Simulation summary

* Cu2Ta2TeSe3 (P3m1): r2SCAN compression modulus 104 GPa
* Ag2LiSb (I4/mmm, No. 139): PBEsol compression modulus 72 GPa
* In3IrRh2Zr3 (P-6, No. 174): LDA compression modulus 159 GPa
* MgPb4S4Se (I4/m, No. 87): r2SCAN compression modulus 50 GPa
* aluminum orthovanadate (Cmm2, No. 35): r2SCAN+U compression modulus 208 GPa
* PSe (P21/c, No. 14): r2SCAN+rVV10 compression modulus 14 GPa
* LaBiO2Te (Cmcm): r2SCAN compression modulus 74 GPa
* B2O47Si18Zn8 (C2, No. 5): r2SCAN compression modulus 38 GPa